{"compound": "monoclinic ZrO2(-111), hydroxylated (4.5 bridging OH per nm²)", "system": "reaction [C4H9S]* + HfCl4 → Cl* + [C4H9S]HfCl3 at a full inhibitor layer of butanethiol (bound by BuSH + OH* → C4H9S* + H2O; 3.0 per nm²), less one molecule per cell,, 1.33 nm² supercell", "method": "optB88-vdW//r2SCAN+rVV10", "remark": "not checked against measurements", "reaction energy (from the separated reactants to the separated products) [eV]": 0.66}
{"compound": "*MoCl2 → *MoCl + *Cl on Mo(110) predosed with chlorine to 7.1 atoms nm⁻²", "system": "surface cell area 1.12 nm²", "method": "RPBE//rev-vdW-DF2", "remark": "this method puts whole depositions too far uphill; the layer rearranges into a higher form than its reference, and a lower one may exist", "reaction energy (each species adsorbed separately) [eV]": 0.01}
{"compound": "reaction Ru(cyclo[CCHCHCHCHCH])* → Ru* + cyclo[CCHCHCHCHCH]* on Ru/Si-terminated CsCl-type RuSi(110)", "method": "r2SCAN+rVV10//rev-vdW-DF2", "remark": "this method puts whole depositions too far uphill", "reaction energy (each species adsorbed separately) [eV]": 0.53}
{"compound": "Si(111):H with one H per top Si", "system": "etch step (*Si)3SiH + F2(g) → (*Si)3SiF + HF(g) (F2 replacing H), 1.15 nm² surface cell", "method": "RPBE//r2SCAN+rVV10", "remark": "not checked against measurements", "reaction energy (from the separated reactants to the separated products) [eV]": -6.25, "reaction energy (from the separated reactants to the adsorbed products, before desorption) [eV]": -6.21, "desorption energy of the gaseous product [eV]": -0.03}
{"compound": "Ir(111) with 1.0×10¹⁴ Br/cm² on its terrace", "system": "etch step *IrBr + *Br → IrBr2(g) (the Ir is an adatom, and takes Br from the terrace), 1.02 nm² surface cell", "method": "r2SCAN+rVV10", "remark": "not checked against measurements", "reaction energy (to the adsorbed products, before desorption) [eV]": 0.23}
{"compound": "surface reaction CH3N(CH)CCHN(CH2)CH2* → CH3N(C)CCHN(CH2)CH2* + H* on the Ni-terminated δ-Ni2Si(100) surface (axes b < a < c)", "method": "optB88-vdW//rev-vdW-DF2", "remark": "not checked against measurements", "reaction energy (each species adsorbed separately) [eV]": 0.56}
{"compound": "reaction Ti(CH3CH(CH3)O)4* → Ti(CH3CH(CH3)O)3(CH3C(CH3)O)* + H* on Si-terminated C49-TiSi2(021) (axes a < c < b)", "method": "optB88-vdW//rev-vdW-DF2", "remark": "this method puts whole depositions too far uphill", "reaction energy (each species adsorbed separately) [eV]": -0.36}
{"compound": "(0001) surface of fluorinated α-Al2O3, 15.3 F atoms/nm²", "system": "ligand transfer F* + GeCl4 → Cl* + GeFCl3, which hands Cl to a top Al atom (originally bonded to 3 O and 3 F), 1.37 nm² surface cell", "method": "RPBE//r2SCAN+rVV10", "remark": "not checked against measurements; a surface atom is also pulled from its site", "reaction energy (from the separated reactants to the adsorbed products, before desorption) [eV]": 2.22}
{"compound": "WOCl2* → WOCl* + Cl* on the Si-terminated tetragonal WSi2(112) surface", "method": "optB88-vdW//rev-vdW-DF2", "remark": "this method puts whole depositions too far uphill", "reaction energy (each species adsorbed separately) [eV]": -1.03}
{"compound": "amorphous SiO2 with 4.1 OH/nm²", "system": "reaction [C4H10O3P]* + Mo(cht)(CO)3 → [C4H10O3P]Mo(cht)(CO)2* + CO (Mo(cht)(CO)3 = tricarbonyl(cycloheptatriene)molybdenum) at a full inhibitor layer of butylphosphonic acid (bound by BuPO3H2 + OH* → PC4H10O3* + H2O; 3.4 per nm²), 1.45 nm² supercell", "method": "rev-vdW-DF2//r2SCAN+rVV10", "remark": "not checked against measurements; one patch of a glass that a learned potential made; the separated products may be too high; the slab has a lower form", "reaction energy (from the separated reactants to the separated products) [eV]": 1.47}
{"compound": "conversion of surface-bound Al(CH3)3 and RuF5 into surface-bound Al(CH3)3F and RuF4 on Ru(0001)", "method": "rev-vdW-DF2", "remark": "this method puts whole depositions too far uphill; a bond is so stretched that an adsorbate may be little more than its pieces; a pose with a barely broken bond is lower", "reaction energy (each species adsorbed separately) [eV]": -1.82}
{"compound": "amorphous Si3N4, surface groups: 4.3 NH2/nm² + 4.3 NH/nm²", "system": "reaction N-H* + HfCp(NMe2)3 → N-Hf(C5H5)(NMe2)2* + HNMe2 (HfCp(NMe2)3 = (cyclopentadienyl)tris(dimethylamido)hafnium) at a full inhibitor layer of 1,2,4-triazole (bound by triazole + NH2* → C2H2N3* + NH3; 3.4 per nm²), less one molecule per cell,, 1.16 nm² supercell", "method": "HSE06-D3(BJ)//r2SCAN+rVV10", "remark": "not checked against measurements; its edge-sharing tetrahedra may be unusually reactive; one patch of a glass that a learned potential made; the slab has a lower form", "reaction energy (from the separated reactants to the adsorbed products) [eV]": 0.20, "reaction energy (from the separated reactants to the separated products) [eV]": -0.08}
{"compound": "reaction Co(iPr-amd)2* + H* → Co(iPr-amd)* + HiPr-amd* on Co/Si-terminated CoSi(100)", "system": "HiPr-amd: N,N'-diisopropylacetamidine, iPr-amd: N,N'-diisopropylacetamidinate", "method": "optB88-vdW//rev-vdW-DF2", "remark": "this method puts whole depositions too far uphill; close to its periodic image, so may depend on the cell's size", "reaction energy (each species adsorbed separately) [eV]": -0.40}
{"compound": "reaction Zr(CH3)(Cp)* → Zr(Cp)* + CH3* on Si-terminated ZrSi2(021) (axes c < a < b)", "method": "r2SCAN+rVV10//rev-vdW-DF2", "remark": "this method puts whole depositions too far uphill", "reaction energy (each species adsorbed separately) [eV]": -1.22}
{"compound": "surface reaction NH3(ads) + I(ads) → NH2(ads) + HI(ads) on γ-TiAl(110), Al-terminated", "method": "optB88-vdW//rev-vdW-DF2", "remark": "not checked against measurements", "reaction energy (each species adsorbed separately) [eV]": 1.01}
{"compound": "loss of one H atom from adsorbed CH3CCH to the Al/Ir-terminated IrAl(110) surface, leaving CH2CCH* and H*", "method": "rev-vdW-DF2", "remark": "not checked against measurements", "reaction energy (each species adsorbed separately) [eV]": 0.04}
{"compound": "amorphous HfO2 with 6.7 OH/nm²", "system": "reaction C6H6N* + H* → aniline at a full inhibitor layer of aniline (bound by aniline + OH* → C6H6N* + H2O; 4.2 per nm²), 1.19 nm² supercell", "method": "optB88-vdW//r2SCAN+rVV10", "remark": "r2SCAN+rVV10 missed its lab check on layers' densities and losses; one patch of a glass that a learned potential made; other bonds change too", "reaction energy (to the separated products) [eV]": 1.06, "desorption energy of the gaseous product [eV]": 1.56}
{"compound": "dissociation of adsorbed AlHCl2 into adsorbed AlHCl and Cl on Rh(111)", "method": "optB88-vdW//rev-vdW-DF2", "remark": "this method puts whole depositions too far uphill; a bond is so stretched that an adsorbate may be little more than its pieces", "reaction energy (each species adsorbed separately) [eV]": -0.10}
{"compound": "SiH4(a) + I(a) → SiH3(a) + HI(a) on TaSi2(10-12) (Si-terminated)", "method": "rev-vdW-DF2", "remark": "not checked against measurements; the surface itself rearranges", "reaction energy (each species adsorbed separately) [eV]": 1.24}
{"compound": "clean Ge(001)-2x1 with its in-plane lattice constant changed by −1.5%", "system": "reaction BH3(g) → BH2* + H* (dissociative adsorption) at the two atoms of one dimer (bare Ge and bare Ge), 2.48 nm² surface cell", "method": "RPBE//r2SCAN+rVV10", "remark": "not checked against measurements; other bonds change too", "reaction energy (from the separated reactants to the product) [eV]": -0.82}
{"compound": "bond scission in Si3H8* giving SiH3SiH2SiH2* + H* on Si-terminated tetragonal MoSi2(112) after adsorption of an additional 16.9 Si atoms nm⁻²", "system": "surface cell area 1.24 nm²", "method": "RPBE//rev-vdW-DF2", "remark": "not checked against measurements; the surface itself rearranges; the layer rearranges into a lower form than its reference; the layer has a lower arrangement that the search missed", "reaction energy (each species adsorbed separately) [eV]": -1.26}
{"compound": "W(110) (clean surface)", "system": "reaction MoO2Cl2 → MoO2Cl* + Cl* at a full inhibitor layer of butanethiol (bound by BuSH → C4H9* + S* + ½ H2; 2.7 per nm²), less one molecule per cell,, 1.48 nm² supercell", "method": "optB88-vdW//r2SCAN+rVV10", "remark": "not checked against measurements", "reaction energy (from the separated reactants to the adsorbed products) [eV]": -4.36}
{"compound": "acetylacetonate release Zn(C2H5)(acac)* → Zn(C2H5)* + acac* on nickel (111)", "system": "acac: acetylacetonate", "method": "r2SCAN+rVV10//rev-vdW-DF2", "remark": "this method puts whole depositions too far uphill", "reaction energy (each species adsorbed separately) [eV]": -0.14}
{"compound": "the reaction AlBr2Cl* → AlBr2* + Cl* on Al/Sc-terminated Al3Sc(111)", "method": "r2SCAN+rVV10//rev-vdW-DF2", "remark": "this method puts whole depositions too far uphill", "reaction energy (each species adsorbed separately) [eV]": -0.15}